We ran r2SCAN meta-GGA on B diffusion along the coincidence interface of Ru(0001) with Si-terminated 3C-SiC(111) (matched at 4:3 surface cells, rotated by 30°, SiC strained by 1.4% and 1.4%) (remark: this method missed its lab check; an idealized interface) and found that its energy of the substitutional B above the most stable state of B there is 1.46 eV and its energy of the interstitial B above the most stable state of B there is 0.00 eV.

We ran RPBE on B diffusion along the (112̄3)[11̄00] symmetric tilt grain boundary in hcp Ru (remark: the same calculation in r2SCAN missed its lab check) and found that its energy of the substitutional B above the most stable state of B there is 1.30 eV and its energy of the interstitial B above the most stable state of B there is 0.00 eV.